First-principles data

When the etch step (*O)2SiF2 + HCl(g) → (*O)SiClF2 + *OH (HCl breaking the Si-O back bond; once the site has reacted with 1 HF) on (101) face of low cristobalite (SiO₂) bearing 4.9 F atoms per nm² (simulation cell of 1.63 nm²) is calculated with HSE06-D3(BJ)//r²SCAN+rVV10, the computed gap of the thin slab with its surface states (before the step) is 8.18 eV, the highest occupied level of the slab (before the step, relative to vacuum) is -10.19 eV, the lowest unoccupied level of the slab (before the step, relative to vacuum) is -2.01 eV, the computed gap of the thin slab with its surface states (at the transition state) is 6.90 eV and the computed gap of the thin slab with its surface states (with the products adsorbed) is 8.07 eV.